We ran r2SCAN+rVV10 on a wurtzite-phase GaN (0001) layer between two grounded Zr-terminated ZrB₂ (0001) contacts (monodomain ferroelectric 8 cation layers thick, AlB₂-type ZrB₂ constrained to its in-plane lattice, abrupt interfaces) (remark: not checked against measurements; carriers spilled into the film in r2SCAN+rVV10, so barriers and fields reflect a pinned band edge, not the interface) and found that its ratio of the out-of-plane polarization in the middle of the film to that of the bulk is 103 %.
When Mo_5/α-cristobalite SiO₂(101) with 4.9 single Si–OH groups per nm² (unreacted adsorbed state) is calculated with r2SCAN+rVV10 (remark: this method missed its lab check; may include a change of the surface itself; rests on an intact structure that is metastable against reacting with the surface; the flat form isn't level), the energy of the heaped or upright form less the flat-lying form is -2.19 eV.